Simulation summary

Q: What does optB86b-vdW on r²SCAN geometries give for Ti migration by the vacancy mechanism in TiSi2 in Cmcm (self-diffusion, axes a < c < b) (remark: not checked against measurements; an upper bound; activation energies built on it missed their lab check)?
A: The migration barrier within the (010) plane is 5.35 eV and the upper limit on the migration energy for diffusion in all three dimensions is 6.56 eV.